Calculated properties

bare ruthenium(0001), reaction [C4H10O3P]H* + MoCl5 → [C4H10O3P]MoCl4* + HCl at a full inhibitor layer of butylphosphonic acid (bound by BuPO3H2 → PC4H10O3* + ½ H2; 5.7 per nm²), supercell area of 1.57 nm² by rev-vdW-DF2//r²SCAN+rVV10 (remark: not checked against measurements; from a constrained structure, not a true saddle; the adsorbed precursor is ionized, so this holds only at about one per cell; the reference layer relaxed to a lower form) => activation barrier from the adsorbed state 4.30 eV
gold (Au) [Fm-3m], extrinsic (extra-plane) stacking fault on (111) by r²SCAN (remark: not checked against measurements) => fault energy per unit area 31.6 mJ/m², unrelaxed fault energy 35.0 mJ/m²
the reactant complex of the gas-phase protolysis Co(acac)2 + N2H4 → Co(NH2NH)(acac) + Hacac, quartet; Hacac: acetylacetone (enol), acac: acetylacetonate by ωB97X-D3(BJ) => entropy with respect to the infinitely separated reactants (298 K, 1 bar) -139.7 J/(mol K), net charge of the first reactant fragment from Hirshfeld population analysis -0.20 e, α minus β electron population on the first reactant's atoms 2.94
GaLi2Rh [F-43m] by RPBE (remark: not checked against measurements) => ρ₀λ product (constant mean free path approximation) 9.99 ×10⁻¹⁶ Ω m²
gaseous LiMe, name: methyllithium by ωB97M-V//ωB97X-D3(BJ) (remark: not checked against measurements; more diffuse functions might bind the anion more) => EA_adiab 0.16 eV, E(neutral) − E(anion) at the anion's equilibrium geometry 0.15 eV
bare Cu(111), I atom (bonded to Zr, and to Cu of the surface; one of 2 alike) of intact adsorbed ZrI4, coverage 1.14 per nm² by RPBE ΔSCF on r²SCAN+rVV10 geometries (remark: not checked against measurements) => BE(I 3d5/2) + Φ(adsorbate-free surface) − BE(I 3d5/2, I bonded to Zr in ZrI4 gas) -1.86 eV
IGZO (InGaZnO4) [P2/m], complex of W on the In site and an In vacancy defect, Ga and Zn ordered in rows, charge +1, spin 1/2, on the In site with 6 O at a mean 2.19 Å and the In site with 6 O at a mean 2.19 Å, about C1 symmetry, nucleus: In with 6 O at 2.09 to 2.28 Å, 2.23 Å from the atom with the most spin by DD-PBE0 on HSE06 geometries (remark: the isotropic part lacks core polarization) => ¹¹⁵In isotropic hyperfine constant -72.5 MHz, ¹¹⁵In anisotropic HF coupling A_aniso (A∥ = A_iso + 2A_aniso) -2.10 MHz
diamond cubic silicon [Fd-3m], complex of C in an interstitial position and O in an interstitial position, charge +1, spin 1/2, about Cs symmetry, nucleus: Si with 4 Si at 2.32 to 2.36 Å, 3.38 Å from the atom with the most spin, mean of 2 alike by PBEsol on HSE06 geometries (remark: sensitive to the k-mesh) => integrated spin magnetization in the atom's Voronoi volume 0.018 electrons
dissociative ionization of gaseous HfF2Cl2 into HfFCl2 + F⁺ + 2 e⁻ by electron impact by B2GP-PLYP-D3(BJ)//ωB97X-D3(BJ) (remark: not checked against measurements) => 0 K thermochemical threshold energy 24.24 eV
the reaction SiHCl2* → SiHCl* + Cl* on Ir(111) by RPBE//rev-vdW-DF2 => activation barrier relative to the adsorbed reactant 0.49 eV
CH2NH2* → CHNH2* + H* on W(110) by r²SCAN+rVV10//rev-vdW-DF2 (remark: the same calculation in rev-vdW-DF2 missed its lab check) => activation barrier relative to the adsorbed reactant 0.56 eV
Al_6 cluster on the clean GaAs(110) surface, non-reacted adsorption configuration by r²SCAN+rVV10 (remark: this method missed its lab check; the flat form isn't level) => energy of the heaped or upright form less the flat-lying form 0.56 eV
interstitial Cl in amorphous In-Ga-O with an In/Ga atomic ratio of 1/2, electron chemical potential at the CBM, ½Cl2 as the reservoir by DD-PBE0 (remark: a learned potential made the glass; not checked against measurements) => site-to-site standard deviation of the formation energy in charge state -1 0.17 eV
yttrium monosilicide (YSi) [Cmcm], Si vacancy defect by RPBE (remark: the same calculation in r2SCAN missed its lab check on diffusion in compounds) => effective energy of formation of the defect at 300 °C, stoichiometric crystal 1.92 eV
pristine (0001) face of the α polymorph of Al2O3, ordered monolayer of the sulfonic acid C4H10O3S (R-SO3H → RSO3* + H*, R = butyl, H* on a surface anion) by optB88-vdW on rev-vdW-DF2 geometries (remark: this kind of calculation missed its lab check) => grafting density giving the lowest per-molecule energy (of 2.56, 3.41 and 5.11) 2.56 molecules/nm²
α-cristobalite SiO2(101) with 4.9 single silanols per nm², adsorbed product of the step O-TaCl4* + H2O → O-TaCl3(OH)* + HCl (earlier: TaCl5 binds at O-H and loses Cl as HCl), coverage 0.61 per nm² by r²SCAN on r²SCAN+rVV10 geometries (remark: the product may have lower forms) => adsorption-induced vacuum level shift ΔE_vac (relative to the surface without adsorbate) 0.16 eV